Calculated properties

Compound, Space group, System, experiment, Method, Remark, Result
chalcopyrite CuGaS2, I-42d, "C substituting for S, 1 in 16", "undoped CuGaS2 (chalcopyrite, I-42d): band gap = 2.5 eV", Hartree-Fock, doubtful, theoretical largest energy gap near the Fermi level 6.343 eV
MgLaCuGa, F-43m, "Cd substituting for Mg, 1 in 8", -, HSEsol, -, electronic density of states near the Fermi level (within about 0.4 eV) 0.353 states/eV per atom
Zr2PdAl3 (10-10) surface, P63/mmc, t_film = 13.9 Å, -, DFT-r2SCAN, -, average nearest-neighbour interatomic distance 2.731 Å; height difference between the highest and lowest nuclei in the film 12.51 Å; smallest interatomic separation 2.527 Å
CsNiBr3 (11-20) surface, P63/mmc, t_film = 11.1 Å, -, DFT-HSE06, -, magnetization M 0.4 Bohr magnetons per atom
SrCa2Zn3 (110) surface, P4/mmm, t_film = 5.2 Å, -, r2SCAN+rVV10, -, work function Φ 3.0 eV
NbPtS2Se2, Pm, "two-dimensional crystal, N = 5 layers", -, optB88-vdW, doubtful, work function Φ 5.2 eV
KTlCl4 (001) surface, I41/a, t_film = 11.3 Å, -, HSE12s, -, theoretical lowest direct band-gap energy E_dir 4.184 eV
Pt, I4/mmm, "Au substituting for Pt, 1 in 32", -, DFT-r2SCAN, -, unit-cell parameter a 3.383 Å; c lattice constant 2.716 Å; average nearest-neighbor distance at the 10-coordinate dopant site 2.765 Å; volume change per atom 0.415 %
TaV5Rh2, P-4m2, "Mo_Ta, 1/4 substitution", -, DFT-HSE06, -, electronic density of states near the Fermi level (within about 0.4 eV) 0.587 states/eV per atom
AgBC4N4, P-43m, "Al substituting for N, 1 in 16", -, DFT (LDA), -, theoretical energy separation between the highest filled and lowest empty states 1.351 eV
VW3Cr2B4, C2, "neutral B vacancy (site 1 of 3), 30-atom cell, from the pure elements", -, SevenNet-0 (machine-learned potential), -, formation energy 1.4 eV
InGaAl6P4As4, Imm2, -, -, PET-OMat-S+D3(BJ) (machine-learned potential), -, V/N 22 A^3/atom